compound & space group & system & method & remark & ³¹P Fermi contact hyperfine constant [MHz] & ³¹P anisotropic hyperfine coupling constant b (A∥ = a + 2b) [MHz] \\
\hline
beta-Si3N4 & P63/m & Hf on Si's site next to P on Si's site, charge 0, spin 1/2, about C1 symmetry, nucleus: P with 4 N at 1.57 to 1.67 Å, part of the defect, 3.07 Å from the atom with the most spin & HSE & this charge is never the stable one; the isotropic part lacks core polarization & 280 & 11.8 \\
zinc-blende GaP & F-43m & vacancy of Ga next to interstitial H, charge -1, spin 1/2, about Cs symmetry, nucleus: P with 4 Ga at 2.36 to 2.38 Å, 3.82 Å from the atom with the most spin, mean of 2 alike & DD-PBE0 on HSE06 geometries & the isotropic part lacks core polarization & 35.8 & 17.9 \\
InP & - & substitutional manganese impurity at the indium site, charge -1, spin 5/2, about Td symmetry, nucleus: P with 4 In at 2.55 to 2.57 Å, 4.89 Å from the atom with the most spin, mean of 12 alike & HSE & the isotropic part lacks core polarization & 0.53 & 0.25 \\
zircon-type HfSiO4 & - & phosphorus–phosphorus complex (P(Si)–P(Si)), charge -1, spin 1/2, about C1 symmetry, nucleus: P with 4 O at 1.68 to 1.74 Å and 1 P at 2.23 Å, part of the defect and with the most spin & HSE & this charge is never the stable one; the isotropic part lacks core polarization & 2817 & 127 \\
GaN & - & manganese–phosphorus complex (Mn(Ga)–P(N)), charge +2, spin 1, about C3v symmetry, nucleus: P with 1 Mn at 2.16 Å and 3 Ga at 2.27 Å, part of the defect, 2.16 Å from the atom with the most spin & DD-PBE0 on HSE06 geometries & the isotropic part lacks core polarization & -38.1 & -19.9 \\